Calculated properties

Formula & Space group & System & Theory & Remark & Result \\
\hline
N dangling bond (backed by three Ga) with added OH near the interface of Si3N4 on the polar faces of GaN & - & Si$_3$N$_4$/GaN interface 2, nitrogen-polar (000$\bar{1}$) orientation of the GaN, 1.0 Å into the GaN & r²SCAN & one site in one model; one charge is only metastable; the glass itself may hold the carrier; a lower structure may be missing; a nearby site is lower; a lower state of another sort isn't counted; its depth differs with its charge; the same calculation in HSE06 missed its lab check & energy of the +1/0 transition level relative to the valence-band edge of GaN -0.09 eV \\
clean AlN(10$\bar{1}$0) surface & - & Cl atom (bonded to 2 Al of the surface) of reacted TaCl5 (split into Cl4Ta (on Al and N) and Cl (on Al)), at a coverage of 1.08/nm² & HSE06 ΔSCF on r2SCAN+rVV10 geometries & its lab check passed, but had no case like this; other products may be lower & Cl 2p3/2 binding energy (referenced to the vacuum level of the adsorbate-free surface, calibrated to one measured line) 203.50 eV \\
SrO-terminated (001) surface of tetragonal SrTiO$_3$, bare before adsorbing 0.8 HCl per nm² & - & cell area 1.21 nm² & r2SCAN+rVV10 & - & highest occupied state of the slab's upper half relative to the vacuum level -5.21 eV; conduction band minimum of the slab's upper half relative to vacuum -2.71 eV \\
antipolar orthorhombic (Pbca) ZrO2 with La on 6.25% of the cation sites and compensating vacancies on 1.56% of the O sites & - & clamped to the polar phase's (111) plane at +3% biaxial strain, in its own lowest orientation, one quasi-random Zr30La2O63 cell & r²SCAN & not checked against measurements & relative energy ΔE (vs. monoclinic film) 31.7 meV per formula unit \\
cubic cobalt disilicide & Fm$\bar{3}$m, #225 & cleavage through a sheet of F on Si sites in the (111) plane, C1 fluorite type, F density 2.05 nm⁻² (1/4 planar primitive cells), cell kept neutral, split between atomic planes 1.53 Å apart, Si as the outermost layer on each side & PBEsol on rescaled r2SCAN geometries & not checked against measurements & relaxed ΔW$_{sep}$ per F atom (bulk-to-surface E$_{seg}$, negative if embrittling) -1.71 eV; relative change in relaxed W$_{sep}$ vs. the pure crystal -16.3 %; relaxed work of separation W$_{sep}$ (both surfaces combined) 2.86 J m⁻² \\
reaction HI* → H* + I* on Mo(110) precovered with 2.3 (Cp) per nm² & - & A = 1.75 nm² & harmonic transition-state theory on RPBE//rev-vdW-DF2 & the saddle is mainly another motion than the bond's breaking & log10 of the forward rate constant in s⁻¹ at 200 °C 12.2; log10 of the forward rate constant in s⁻¹ at 300 °C 12.4; log10 of the forward rate constant in s⁻¹ at 400 °C 12.4; log10 of the reverse rate constant in s⁻¹ at 300 °C, per site at unit coverages -8.3 \\
monoclinic hafnium oxide & - & V$_\text{O}$-La$_\text{Hf}$, q = -1, 3-fold coordinated O site, host O–Hf bond lengths 2.04–2.14 Å & r²SCAN & such values missed their lab check & initial-state O 1s core-level binding energy shift relative to the pristine crystal for an atom 2.3 Å from the defect center -0.49 eV; initial-state O 1s core-level binding energy shift relative to the pristine crystal for an atom 2.5 Å from the defect center -0.58 eV; initial-state O 1s core-level binding energy shift relative to the pristine crystal for an atom 2.6 Å from the defect center -0.39 eV; initial-state O 1s BE shift vs. pristine bulk (one atom at 2.7 Å from the defect center, lower-valued of 2 distinct environments there) -0.32 eV; initial-state chemical shift of the oxygen 1s binding energy, referenced to the perfect lattice, for the atom with the higher value of 2 distinct kinds lying 2.7 Å from the centre of the defect 0.09 eV; initial-state O 1s core-level binding energy shift relative to the pristine crystal for an atom 3.0 Å from the defect center -0.05 eV \\
hydroxyl-covered (0001) face of alpha-Al$_2$O$_3$ bearing 15.3 bridged OH groups per square nanometre & - & Cl atom (in ClHSi; bonded to Si; accepting an H bond from O) of the adsorbed product of the step O-H* + O-SiHCl2* → (O)2SiHCl* + HCl (earlier: SiHCl3 binds at O-H and loses Cl as HCl), at a coverage of 0.73/nm² & HSE06 ΔSCF on r2SCAN+rVV10 geometries & its lab check passed, but had no case like this; the product may have lower forms & Cl 2p3/2 binding energy (referenced to the vacuum level of the adsorbate-free surface, calibrated to one measured line) 203.03 eV \\
Si(NH$_2$)(OH)$_2$-N(SiH$_3$)$_2$ + HO$_2$⁻ (O-O intact) in aqueous solution, Si-N bond cleavage (silicon nitride cluster model) & - & extra explicit waters: 3, etchant: 1 M, mechanism: associative & LC-ωPBE-D3(BJ)/SMD//B3LYP-D4 & this method missed its lab check; in ωB97M-V/SMD it lies below a neighboring minimum, so is no barrier from that side & G(TS4) − G(separated reactants) for H transfer at 25 °C 36.0 kJ mol⁻¹ \\
ZrO$_2$:Se in the polar Pca21 orthorhombic phase, 3.12% anion-site substitution & - & zero stress, Zr$_{32}$O$_{62}$Se$_2$ supercell, single domain, axis 1 ∥ long axis, axis 3 ∥ P (fluorite reference) & HSE06 & not checked against measurements & elastic stiffness coefficient c44 (Voigt notation) 60 GPa; elastic stiffness coefficient c55 (Voigt notation) 79 GPa; elastic stiffness coefficient c66 (Voigt notation) 116 GPa \\
wurtzite GaN & P63mc & Mg on Ga's site next to interstitial F, charge -1, spin 1/2, about Cs symmetry, nucleus: Ga with 4 N at 1.94 to 1.95 Å, 4.15 Å from the atom with the most spin, mean of 2 alike & DD-PBE0 on HSE06 geometries & - & e²qQ/h for ⁶⁹Ga -1.35 MHz; Voronoi atomic spin population ρ 0.003 electrons \\
Ru(acac)2(CO)2 adsorbed on Ru(10-15) precovered with 8.9 H per nm² & - & 1.69 nm² cell, acac: acetylacetonate & optB88-vdW//rev-vdW-DF2 & the same calculation in rev-vdW-DF2 missed its lab check on clean surfaces & surface binding energy of the adsorbate, E$_b$ (negative if bound) -2.46 eV \\
amorphous oxide of In and Ga in the atomic ratio 1:2 & - & metal atom (of those within 4 Å) whose 1s level changes most at interstitial H (charge +1) & r2SCAN ΔSCF & not checked against measurements; a learned potential made the glass; some sites include a lasting rearrangement of the glass & 1σ of the Ga 2p CLS (N = 21 sites with Ga as that atom) 0.22 eV \\
Ge_2Si≡Ge• centre near the interface of SiO$_2$ on relaxed Si$_{0.25}$Ge$_{0.75}$(001) & - & 0.5 Å into the Si0.25Ge0.75 from interface 2, total charge 0, reaction: Ge• + HF → Ge-F + H & r²SCAN & one path at one site in one model; the released atom ends up bonded, not free; not checked against measurements & forward energy barrier 1.21 eV; reverse energy barrier 1.39 eV; E$_{FS}$ − E$_{IS}$ -0.18 eV \\
B on an interstitial site of the Si-terminated NiSi$_2$(111) / N-terminated TiN(111) coincidence interface & - & 1 solute per 0.88 nm², 7:12 surface unit cell match, twist angle 10.9°, TiN strain -2.8% and -2.8% & RPBE & not checked against measurements; an idealized interface, with no sites tried inside the TiN & lowest segregation energy relative to an interstitial site in bulk NiSi$_2$ (negative = favored) -3.19 eV \\
bixbyite Y$_2$O$_3$(111) fluorinated to 3.1 bridge-bonded F atoms nm⁻² & - & Cl atom (bonded to 2 Y of the surface) of reacted SiMe3Cl (split into C3H9Si (on O) and Cl (on Y)), at a coverage of 0.52/nm² & PBEsol ΔSCF on r2SCAN+rVV10 geometries & its lab check passed, but had no case like this; other products may be lower & Cl 2p3/2 binding energy (referenced to the vacuum level of the adsorbate-free surface, calibrated to one measured line) 203.00 eV \\
In-Ga-Zn oxide (amorphous, 2:3:1 metal atomic ratio) & - & O atom (of a hydroxyl; neighbours In at 2.11 Å (which has 5 O), In at 2.46 Å (6 O), In at 2.51 Å (5 O); H at 0.977 Å; 0.98 Å from the defect) at interstitial H (charge -1; as a hydroxyl; nearest metals In at 2.6 Å, Ga at 2.8 Å, In at 2.9 Å, Ga at 3.0 Å and In at 3.1 Å) & LAK ΔSCF on r2SCAN geometries & a learned potential made the glass; metals trap two of the electrons, and in HSE06 such forms are almost never as stable as charge +1; includes a lasting rearrangement of the glass; without the cell's charged background, about 0.2 eV higher per unit of positive charge & O 1s core-level binding energy shift relative to the O average in the defect-free film 1.34 eV \\
product complex formed when IrF$_6$ is protonolyzed by CH$_3$C(O)OH in the gas phase to Ir(CH$_3$C(O)O)F$_5$ and HF & - & quartet electronic state & PBE0-D3(BJ)//ωB97X-D3(BJ) & not checked against measurements; strong spin-orbit coupling is left out & enthalpy relative to the separated reactants at 298 K 4.4 kJ mol⁻¹ \\
bilayer of H-WSTe (Te-W-S from the bottom) on H-WSTe (S-W-Te from the bottom) in AbA BcB stacking & - & atomic planes listed from the bottom, A/B/C for anions and a/b/c for cations & HSE06 on r2SCAN+rVV10 geometries & not checked against measurements & computed electronic band gap 1.55 eV \\
bare θ-TaN(0001), ending in Ta & - & O atom (in C6MoO6; bonded to C, and to 3 Ta of the surface; one of 2 alike) of reacted Mo(CO)6 (split into C5MoO5 (on Ta) and CO (on Ta)), at a coverage of 1.12/nm² & r2SCAN ΔSCF on r2SCAN+rVV10 geometries & not checked against measurements; the surface is metastable, as it has a lower form; other products may be lower & O 1s XPS chemical shift (work function of the adsorbate-free surface added) from O bound to C in gas-phase molybdenum hexacarbonyl -2.11 eV; initial-state part of the O 1s shift (relative to O bonded to C in gaseous hexacarbonylmolybdenum, after adding the adsorbate-free surface's work function) 0.81 eV; final-state (screening) part of the O 1s shift (relative to O bonded to C in gaseous hexacarbonylmolybdenum, after adding the adsorbate-free surface's work function) -2.92 eV \\
aqueous oxidation of the Ge-H bond of GeH(SiH$_3$)$_2$-H (a SiGe cluster model) by H$_2$O$_2$ with NH$_3$ & - & +3 explicit H2O, [preassociated etchant] = 1 M, one-step oxidation & ωB97M-V/C-PCM//B3LYP-D4 & this method missed its lab check; the change with temperature is unreliable; B3LYP-D4 and ωB97M-V disagree, so the saddle may be misplaced; probably too high, as this functional overestimates saddles with a long O-O bond; ωB97M-V's barriers for Ge and SiGe are far above those from measured etch rates & log10 of the per-bond transition state theory rate in s⁻¹ at 80 °C with 1 M preformed etchant complex -13.1 \\
amorphous oxide of In and Zn in the atomic ratio 1:2 & - & O atom (bonded to 2 In and 2 Zn; 2.73 Å from the defect) at an O vacancy (charge 0; the missing O was bonded to 1 In and 3 Zn; nearest metals Zn at 1.5 Å, Zn at 1.7 Å, Zn at 1.8 Å, In at 2.8 Å and In at 2.9 Å) & HSE06 on r2SCAN geometries & such values missed their lab check; a learned potential made the glass & NQCC C_Q for ¹⁷O 2.28 MHz \\
palladium interstitial in amorphous Ni$_{50}$Ta$_{50}$ & - & inserted into the largest voids, then relaxed, average over sites & r²SCAN & a learned potential made the glass & Pd Bader charge at the local minimum -1.00 e; Pd Bader volume at the local minimum 17.4 Å3; local magnetic moment of Pd in the relaxed position 0 μ_B; separation of the palladium atom from its closest neighbor in the relaxed state 2.49 Å \\
thermal ALD of Pt on Pt(111) using Pt(CH$_3$)$_2$(CO)$_2$ and O$_3$ & - & doses: 10 Pa for 2 s then 100 Pa for 10 s, with 5 s purges & a mean-field microkinetic model on rev-vdW-DF2 (worse than guessing on published processes) & this model missed its lab check; the model has no sink for the precursor's carbon, so any that stays limits growth; no sign that the precursor is stable; saturation is unsure, as dense layers rebuild the surface; the precursor may go on decomposing, so the real window may end far lower; the film may be impure & maximum ALD window temperature in a 50–400 °C scan 400 °C \\
TiSi2 & Cmcm & dissolved Y, rich limits set by the pure elements or spontaneous vacancies, ignoring other compounds & optB86b-vdW on r2SCAN geometries & the same calculation in r2SCAN missed its lab check; this route is in doubt & Q (V_Ti mechanism, equilibrium, Ti-rich, from the most stable site) 8.14 eV; activation energy for Ti-vacancy-mediated diffusion at equilibrium under Si-rich conditions, referenced to the most stable site 6.45 eV \\
gaseous Zn(SH)2 & - & name: bis(sulfanyl)zinc & binary-encounter-Bethe (BEB) theory on G0W0 levels//ωB97X-D3(BJ) & not checked against measurements & electron-impact total ionization cross section (TICS) at 70 eV 11.3 Å²; electron-impact total ionization cross section (TICS) at 100 eV 10.8 Å²; electron-impact total ionization cross section (TICS) at 200 eV 8.59 Å²; electron-impact total ionization cross section (TICS) at 500 eV 5.23 Å²; electron-impact total ionization cross section (TICS) at 1000 eV 3.27 Å² \\
cluster of 5 Mn atoms on the bare RuAl(110) surface & - & unreacted with the surface & RPBE & the same calculation in r2SCAN+rVV10 missed its lab check & relative energy of the upright or heaped isomer with respect to the flat-lying isomer 1.60 eV \\
Hf$_{0.5}$Zr$_{0.5}$O$_2$ in the polar orthorhombic (Pca2₁) phase with anion-site N (3.12%) and compensating vacancies on 1.56% of the O sites & - & ε$_{xx}$ = ε$_{yy}$ = -2% referred to the polar phase's (001) plane, this phase's own lowest-energy orientation, one SQS realization, Hf$_{16}$Zr$_{16}$O$_{61}$N$_2$ & LDA & not checked against measurements & total energy relative to the ferroelectric orthorhombic (Pca2_1) film -27.0 meV per formula unit \\
interstitial F in the subsurface of Al/Co-terminated CoAl(110) & - & least strongly bound atom of the F adlayer (4.4 nm⁻², 3 per cell), lowest-energy site at a depth of 2.15 to 4.3 Å, other adatoms remaining on the surface & BEEF-vdW on rescaled rev-vdW-DF2 geometries & the same calculation in rev-vdW-DF2 missed its lab check on pure metals; metastable, as a structure with a displaced host atom lies over 1 eV lower & energy with respect to surface-adsorbed F 4.63 eV \\
Pca2₁ ZrO$_2$ with Y on 6.25% and W on 3.12% of the cation sites & - & zero external stress, single Zr$_{29}$Y$_2$WO$_{64}$ SQS cell, concerted ferroelectric switching via tetragonal geometry & r2SCAN+rVV10 & - & mean anion travel with respect to the cation sublattice 0.568 Å; effective charge of an anion over its travel -1.97 e \\
dissociation of adsorbed CH$_3$CH(CH$_3$)NCHCH$_3$ into adsorbed CH$_3$CH(CH$_3$)NCCH$_3$ and H on Ni/Si-terminated NiSi(010) (b < a < c setting) & - & - & r2SCAN+rVV10//rev-vdW-DF2 & not checked against measurements & energy of reaction with all species adsorbed separately -0.09 eV \\
4H-silicon carbide & P6$_3$mc, #186 & Si$_\text{C}$-Cl$_\text{C}$, 4H polytype, charge +2, spin 1/2, on the hexagonal site of C and the quasi-cubic site of C, about Cs symmetry, nucleus: Si with 4 C at 1.88 to 1.92 Å and 1 Si at 2.62 Å, 2.62 Å from the atom with the most spin & HSE06 & the isotropic part lacks core polarization & ²⁹Si isotropic hf coupling (A$_{xx}$ + A$_{yy}$ + A$_{zz}$)/3 -0.22 MHz; axial component b of the ²⁹Si hyperfine tensor (A∥ = a + 2b) -1.46 MHz \\